Calculated properties

## amorphous InGaZnO4 (a-InGaZnO4), O atom (bonded to 1 In, 1 Ga and 2 Zn; 3.32 Å from the defect) at an O vacancy holding one H (charge -1; as H on metal; the missing O was bonded to 1 In, 1 Ga and 1 Zn; nearest metals Ga at 1.8 Å, Zn at 2.1 Å, In at 2.6 Å, Zn at 2.7 Å and Zn at 3.3 Å)
LAK on r2SCAN geometries results
remark: such values missed their lab check; a learned potential made the glass; it may ionize in a larger cell; metals trap two of the electrons, and in HSE06 such forms are almost never as stable as charge +1; includes a lasting rearrangement of the glass; the sign means little, as η is near 1
¹⁷O quadrupole coupling constant (C_Q): -1.50 MHz